| formula | symmetry | theory | remark | energy of mixing from GeTe and GeS in the R3m structure [meV/atom] |
|---|---|---|---|---|
| Ge4 S3 Te1 | R3m | MACE-MPA-0 (machine-learned potential) | doubtful: the cell and its end members may not have kept one structure | 29.33 |